Computed values

PBEsol gives orthorhombic ordered BaMg1.5Cd0.5Ge2 (C222, #21) a mean distance from Cd to its 4 nearest neighbours of 2.812 Å.
r2SCAN gives triclinic ordered Zn0.8Cd0.2S0.6Te0.4 (P1, #1) a mean distance from Cd to its 4 nearest neighbours of 2.668 Å.
HSE06 predicts that orthorhombic ordered Zn0.5Cd0.5Ti2O5 (Amm2, #38) has a mean distance from Cd to its 4 nearest neighbours of 2.190 Å.
PBEsol gives triclinic Mg2ZnCd3Se6 (P1, #1) a mean distance from Cd to its 4 nearest neighbours of 2.631 Å.
r2SCAN predicts that Zn3CdSSe2Te (Pm) has a mean distance from Cd to its 4 nearest neighbours of 2.626 Å and a mean distance from Zn to its 4 nearest neighbours of 2.499 Å.
r2SCAN predicts that monoclinic ordered Mg0.75Cd0.25S0.75Se0.25 (Cm, #8) has a mean distance from Cd to its 4 nearest neighbours of 2.560 Å and a mean distance from Mg to its 4 nearest neighbours of 2.489 Å.